With transition-state theory on optB88-vdW//r2SCAN+rVV10 (no better than guessing on published processes), we obtain for the initial uptake of HfCl4 after the inhibitor butylphosphonic acid (100 Pa; a layer with a one-molecule gap in each cell wherever it stays) on Cu(111) (clean) vs. a-TiO2 (4.1 OH nm⁻²) (precursor partial pressure 10 Pa) (remark: r2SCAN+rVV10 missed its lab check on sticking probabilities; first steps on ideal surfaces, not a film's selectivity; one patch of a glass that a learned potential made; this approach missed its lab check on selectivity; uptake on Cu(111) is rough; uptake on TiO2 may be too high) a log10 of the uptake rate on Cu(111) over that on TiO2 (150 °C) of -10.4, a log10 of the uptake rate on Cu(111) over that on TiO2 (250 °C) of -9.2 and a log10 of the uptake rate on Cu(111) over that on TiO2 (350 °C) of -8.4.